Simulation summary

compound  case  theory  remark  Zn 2p core-level shift (CLS) from the mean Zn binding energy in the pristine film [eV]
amorphous InGaZnO4 quenched at 270 K/ps  Zn atom (neighbours O at 1.87, 2.10, 2.21 and 2.30 Å; H at 1.67 Å; nearest metal Zn at 2.62 Å; 1.67 Å from the defect) at interstitial H (charge -1; as H on metal; nearest metals Zn at 1.7 Å, Zn at 1.7 Å, Zn at 2.4 Å, Zn at 2.5 Å and Zn at 3.0 Å)  LAK ΔSCF on r2SCAN geometries  not checked against measurements; a learned potential made the glass; usually not the lowest form at this charge; without the cell's charged background, about 0.2 eV higher per unit of positive charge  -0.16